Calculated properties

Compound, Symmetry, Functional, Maximum altermagnetic spin splitting [eV], Mean altermagnetic band splitting [eV], Stabilization energy of the best altermagnetic state over the best non-altermagnetic state [meV per magnetic atom]
neodymium orthoferrite, R-3c, r²SCAN+U, 0.10, 0.019, 74.1
La2Cu2O5, Cc, r²SCAN+U, 0.15, 0.029, -2.2